At the HSE06 on r2SCAN+rVV10 geometries level, α-PbO₂-structured TiO₂ with 1 Ti replaced by In and 1 O replaced by F in a cell of 8 formula units (relaxed to zero stress, lowest-energy configuration sampled, SG P1) (remark: not checked against measurements; the α-PbO2-type cell's phonons weren't tested) shows a calculated energy gap of 4.30 eV.
According to HSE06 on r2SCAN+rVV10 geometries, Al₀.₆₇Sc₀.₃₃N (wurtzite), Gd content 12.5% of cation sites (zero stress, single Al₂₆Sc₁₆Gd₆N₄₈ SQS, homogeneous polarization switching via the nonpolar h-BN-like phase) (remark: 4f levels left out) has a calculated energy gap (at the transition state) of 2.13 eV.